First-principles data

When a ferroelectric Pca2_1 Hf0.5Zr0.5O2(001) film sandwiched between W(110) electrodes under short-circuit conditions (8 cation planes thick, ordered alloy, bcc W strained to fit the film, abrupt single-domain model, polarization counted from cubic fluorite, with Ti in place of the metal of the electrode's first plane at its top interface, polarized toward the top interface, planes counted from the interface that the polarization points away from) is calculated with r2SCAN+rVV10 (remark: not checked against measurements), the mean cation Bader charge in cation plane 1 is 2.41 e, the mean cation Bader charge in cation plane 2 is 2.67 e, the mean cation Bader charge in cation plane 3 is 2.67 e, the mean cation Bader charge in cation plane 4 is 2.67 e, the mean cation Bader charge in cation plane 5 is 2.67 e and the mean cation Bader charge in cation plane 6 is 2.67 e.

When a ferroelectric Pca2_1 ZrO2(111) film sandwiched between Ru(0001) electrodes under short-circuit conditions (6 cation planes thick, hcp Ru strained to fit the film, abrupt single-domain model, polarization counted from cubic fluorite, with 1/2 O removed and 1/2 F added for each outermost cation at its top interface, polarized away from the top interface, planes counted from the interface that the polarization points away from) is calculated with r2SCAN+rVV10 (remark: not checked against measurements), the mean cation Bader charge in cation plane 1 is 2.56 e, the mean cation Bader charge in cation plane 2 is 2.68 e, the mean cation Bader charge in cation plane 3 is 2.68 e, the mean cation Bader charge in cation plane 4 is 2.68 e, the mean cation Bader charge in cation plane 5 is 2.68 e and the mean cation Bader charge in cation plane 6 is 2.51 e.

We ran r2SCAN+rVV10 on an orthorhombic (Pca2_1) Hf0.5Zr0.5O2(001) ferroelectric capacitor with Ta-terminated TaN(111) electrodes at zero bias (8 cation planes thick, ordered alloy, rock-salt TaN strained to fit the film, abrupt single-domain model, polarization counted from cubic fluorite, with 1/2 O removed and 1/2 F added for each outermost cation at its top interface, polarized away from the top interface, planes counted from the interface that the polarization points away from) (remark: not checked against measurements) and found that its mean cation Bader charge in cation plane 1 is 2.35 e, its mean cation Bader charge in cation plane 2 is 2.66 e, its mean cation Bader charge in cation plane 3 is 2.67 e, its mean cation Bader charge in cation plane 4 is 2.67 e, its mean cation Bader charge in cation plane 5 is 2.67 e and its mean cation Bader charge in cation plane 6 is 2.67 e.

When a shorted capacitor of wurtzite Al0.86Sc0.14N (0001) between Ni(111) electrodes (8 cation planes thick, ordered alloy with zigzag chains of the rarer cation, fcc Ni strained to fit the film, abrupt single-domain model, planes counted from the interface that the polarization points away from) is calculated with r2SCAN+rVV10 (remark: not checked against measurements), the mean cation Bader charge in cation plane 1 is 2.31 e, the mean cation Bader charge in cation plane 2 is 2.32 e, the mean cation Bader charge in cation plane 3 is 2.32 e, the mean cation Bader charge in cation plane 4 is 2.32 e, the mean cation Bader charge in cation plane 5 is 2.32 e and the mean cation Bader charge in cation plane 6 is 2.32 e.

We ran r2SCAN+rVV10 on a shorted capacitor of polar (Pca21) Hf0.5Zr0.5O2 (001) between O-ended RuO2(100) electrodes (8 cation planes thick, ordered alloy, rutile RuO2 strained to fit the film, abrupt single-domain model, polarization counted from cubic fluorite, with 1 O added for each outermost cation at its top interface, polarized toward the top interface, planes counted from the interface that the polarization points away from) (remark: not checked against measurements) and found that its mean cation Bader charge in cation plane 1 is 2.65 e, its mean cation Bader charge in cation plane 2 is 2.66 e, its mean cation Bader charge in cation plane 3 is 2.67 e, its mean cation Bader charge in cation plane 4 is 2.67 e, its mean cation Bader charge in cation plane 5 is 2.67 e and its mean cation Bader charge in cation plane 6 is 2.67 e.

We ran r2SCAN+rVV10 on a shorted capacitor of wurtzite Al0.67Sc0.33N (0001) between Ti-ended TiN(111) electrodes (8 cation planes thick, ordered alloy with zigzag chains of the rarer cation, rock-salt TiN strained to fit the film, abrupt single-domain model, polarized from bottom to top, with one added H atom in the layer of cation plane 5 from the bottom, one per 55 Å², neutral cell, planes counted from the interface that the polarization points away from) (remark: not checked against measurements; the electrode is strained by up to 5.6%) and found that its mean cation Bader charge in cation plane 1 is 2.14 e, its mean cation Bader charge in cation plane 2 is 2.23 e, its mean cation Bader charge in cation plane 3 is 2.23 e, its mean cation Bader charge in cation plane 4 is 2.23 e, its mean cation Bader charge in cation plane 5 is 2.23 e and its mean cation Bader charge in cation plane 6 is 2.22 e.

We ran r2SCAN+rVV10 on the Ru(0001)/w-Al0.67Sc0.33N(0001)/Ru(0001) junction in short circuit (8 cation planes thick, ordered alloy with zigzag chains of the rarer cation, hcp Ru strained to fit the film, abrupt single-domain model, with 1/3 N added for each outermost cation at its top interface, polarized away from the top interface, planes counted from the interface that the polarization points away from) (remark: not checked against measurements) and found that its mean cation Bader charge in cation plane 1 is 2.22 e, its mean cation Bader charge in cation plane 2 is 2.23 e, its mean cation Bader charge in cation plane 3 is 2.23 e, its mean cation Bader charge in cation plane 4 is 2.23 e, its mean cation Bader charge in cation plane 5 is 2.23 e and its mean cation Bader charge in cation plane 6 is 2.23 e.

We ran r2SCAN+rVV10 on a short-circuited RuAl(110)/Hf0.5Zr0.5O2(001)/RuAl(110) capacitor with a ferroelectric Pca2_1 film (8 cation planes thick, ordered alloy, CsCl-type RuAl strained to fit the film, abrupt single-domain model, polarization counted from cubic fluorite, with 1/2 O removed and 1/2 F added for each outermost cation at its top interface, polarized toward the top interface, planes counted from the interface that the polarization points away from) (remark: not checked against measurements) and found that its mean cation Bader charge in cation plane 1 is 2.50 e, its mean cation Bader charge in cation plane 2 is 2.67 e, its mean cation Bader charge in cation plane 3 is 2.67 e, its mean cation Bader charge in cation plane 4 is 2.67 e, its mean cation Bader charge in cation plane 5 is 2.67 e and its mean cation Bader charge in cation plane 6 is 2.67 e.

When a ferroelectric Pca2_1 Hf0.5Zr0.5O2(001) film sandwiched between Mo(110) electrodes under short-circuit conditions (8 cation planes thick, ordered alloy, bcc Mo strained to fit the film, abrupt single-domain model, polarization counted from cubic fluorite, polarized from bottom to top, with one added O atom in the top electrode, one per 79 Å², neutral cell, planes counted from the interface that the polarization points away from) is calculated with r2SCAN+rVV10 (remark: not checked against measurements), the mean cation Bader charge in cation plane 1 is 2.45 e, the mean cation Bader charge in cation plane 2 is 2.67 e, the mean cation Bader charge in cation plane 3 is 2.67 e, the mean cation Bader charge in cation plane 4 is 2.67 e, the mean cation Bader charge in cation plane 5 is 2.67 e and the mean cation Bader charge in cation plane 6 is 2.67 e.

When a parallel-plate capacitor of wurtzite-type AlN(0001) with both W(110) plates grounded (8 cation planes thick, bcc W strained to fit the film, abrupt single-domain model, polarized from bottom to top, with one N vacancy in the outermost layer at the top interface, one per 42 Å², neutral cell, planes counted from the interface that the polarization points away from) is calculated with r2SCAN+rVV10 (remark: not checked against measurements), the mean cation Bader charge in cation plane 1 is 2.39 e, the mean cation Bader charge in cation plane 2 is 2.40 e, the mean cation Bader charge in cation plane 3 is 2.40 e, the mean cation Bader charge in cation plane 4 is 2.40 e, the mean cation Bader charge in cation plane 5 is 2.40 e and the mean cation Bader charge in cation plane 6 is 2.40 e.

When a slab of Pca2_1 Hf0.5Zr0.5O2(111) in contact on both sides with the (111) surface of short-circuited rhodium electrodes (6 cation planes thick, ordered alloy, fcc Rh strained to fit the film, abrupt single-domain model, polarization counted from cubic fluorite, with 1/2 O removed and 1/2 F added for each outermost cation at its top interface, polarized toward the top interface, planes counted from the interface that the polarization points away from) is calculated with r2SCAN+rVV10 (remark: not checked against measurements), the mean cation Bader charge in cation plane 1 is 2.59 e, the mean cation Bader charge in cation plane 2 is 2.67 e, the mean cation Bader charge in cation plane 3 is 2.67 e, the mean cation Bader charge in cation plane 4 is 2.67 e, the mean cation Bader charge in cation plane 5 is 2.67 e and the mean cation Bader charge in cation plane 6 is 2.49 e.

When a shorted capacitor of wurtzite AlN (0001) between RuAl(110) electrodes (8 cation planes thick, CsCl-type RuAl strained to fit the film, abrupt single-domain model, polarized from bottom to top, with one N vacancy in the outermost layer at the top interface, one per 83 Å², neutral cell, planes counted from the interface that the polarization points away from) is calculated with r2SCAN+rVV10 (remark: not checked against measurements; the electrode is strained by up to 6.2%; an electrode reconstructed), the mean cation Bader charge in cation plane 1 is 2.39 e, the mean cation Bader charge in cation plane 2 is 2.40 e, the mean cation Bader charge in cation plane 3 is 2.40 e, the mean cation Bader charge in cation plane 4 is 2.40 e, the mean cation Bader charge in cation plane 5 is 2.40 e and the mean cation Bader charge in cation plane 6 is 2.40 e.

When a ferroelectric Pca2_1 ZrO2(001) film sandwiched between Mo(110) electrodes under short-circuit conditions (8 cation planes thick, bcc Mo strained to fit the film, abrupt single-domain model, polarization counted from cubic fluorite, with 1/2 F added for each outermost cation at its top interface, polarized toward the top interface, planes counted from the interface that the polarization points away from) is calculated with r2SCAN+rVV10 (remark: not checked against measurements), the mean cation Bader charge in cation plane 1 is 2.45 e, the mean cation Bader charge in cation plane 2 is 2.68 e, the mean cation Bader charge in cation plane 3 is 2.68 e, the mean cation Bader charge in cation plane 4 is 2.68 e, the mean cation Bader charge in cation plane 5 is 2.68 e and the mean cation Bader charge in cation plane 6 is 2.68 e.

When a short-circuited Ag(001)/PbTiO3(001)/Ag(001) capacitor with a tetragonal P4mm film (16 cation planes, TiO2/PbO terminated (bottom/top), fcc Ag electrodes strained to the film, abrupt monodomain model, P pointing toward the top interface, planes counted from the interface P points away from) is calculated with r2SCAN+rVV10 (remark: not checked against measurements; the electrode is strained by up to 5.0%), the mean cation Bader charge in cation plane 1 is 2.24 e, the mean cation Bader charge in cation plane 2 is 1.44 e, the mean cation Bader charge in cation plane 3 is 2.30 e, the mean cation Bader charge in cation plane 4 is 1.43 e, the mean cation Bader charge in cation plane 5 is 2.30 e and the mean cation Bader charge in cation plane 6 is 1.43 e.

When a slab of Pca2_1 Hf0.5Zr0.5O2(111) in contact on both sides with the (111) surface of short-circuited platinum electrodes (6 cation planes thick, ordered alloy, fcc Pt strained to fit the film, abrupt single-domain model, polarization counted from cubic fluorite, with Y in place of all the outermost cations and 1/2 O removed for each outermost cation at its top interface, polarized away from the top interface, planes counted from the interface that the polarization points away from) is calculated with r2SCAN+rVV10 (remark: not checked against measurements), the mean cation Bader charge in cation plane 1 is 2.16 e, the mean cation Bader charge in cation plane 2 is 2.67 e, the mean cation Bader charge in cation plane 3 is 2.67 e, the mean cation Bader charge in cation plane 4 is 2.67 e, the mean cation Bader charge in cation plane 5 is 2.67 e and the mean cation Bader charge in cation plane 6 is 2.58 e.

When a ferroelectric Pca2_1 HfO2(001) film sandwiched between Zr(0001) electrodes under short-circuit conditions (8 cation planes thick, hcp Zr strained to fit the film, abrupt single-domain model, polarization counted from cubic fluorite, planes counted from the interface that the polarization points away from) is calculated with r2SCAN+rVV10 (remark: not checked against measurements; the electrode is strained by up to 7.1%; an electrode reconstructed), the mean cation Bader charge in cation plane 1 is 2.18 e, the mean cation Bader charge in cation plane 2 is 2.65 e, the mean cation Bader charge in cation plane 3 is 2.66 e, the mean cation Bader charge in cation plane 4 is 2.66 e, the mean cation Bader charge in cation plane 5 is 2.66 e and the mean cation Bader charge in cation plane 6 is 2.66 e.

When a wurtzite-phase Ga0.67Sc0.33N (0001) layer between two grounded Ti-terminated TiC (111) contacts (t = 8 cation planes, chain-ordered alloy with zigzag chains of the less abundant cation, B1 TiC lattice-matched to the film by strain, single domain, numbering starting at the interface P points away from) is calculated with r2SCAN+rVV10 (remark: not checked against measurements; the electrode is strained by up to 6.3%; an interface reacted), the mean cation Bader charge in cation plane 1 is 1.08 e, the mean cation Bader charge in cation plane 2 is 1.66 e, the mean cation Bader charge in cation plane 3 is 1.70 e, the mean cation Bader charge in cation plane 4 is 1.70 e, the mean cation Bader charge in cation plane 5 is 1.70 e and the mean cation Bader charge in cation plane 6 is 1.68 e.

We ran r2SCAN+rVV10 on t-BaTiO3(001) (space group P4mm) between VN(001) electrodes in short circuit (16 cation planes thick, ending in TiO2 below and BaO above, rock-salt VN strained to fit the film, abrupt single-domain model, polarized toward the top interface, planes counted from the interface that the polarization points away from) (remark: not checked against measurements) and found that its mean cation Bader charge in cation plane 1 is 2.20 e, its mean cation Bader charge in cation plane 2 is 1.57 e, its mean cation Bader charge in cation plane 3 is 2.28 e, its mean cation Bader charge in cation plane 4 is 1.56 e, its mean cation Bader charge in cation plane 5 is 2.28 e and its mean cation Bader charge in cation plane 6 is 1.56 e.

We ran r2SCAN+rVV10 on an orthorhombic (Pca2_1) ZrO2(001) ferroelectric capacitor with Ti-terminated TiN(111) electrodes at zero bias (8 cation planes thick, rock-salt TiN strained to fit the film, abrupt single-domain model, polarization counted from cubic fluorite, with 1/2 F added for each outermost cation at its top interface, polarized away from the top interface, planes counted from the interface that the polarization points away from) (remark: not checked against measurements) and found that its mean cation Bader charge in cation plane 1 is 2.40 e, its mean cation Bader charge in cation plane 2 is 2.68 e, its mean cation Bader charge in cation plane 3 is 2.68 e, its mean cation Bader charge in cation plane 4 is 2.68 e, its mean cation Bader charge in cation plane 5 is 2.68 e and its mean cation Bader charge in cation plane 6 is 2.67 e.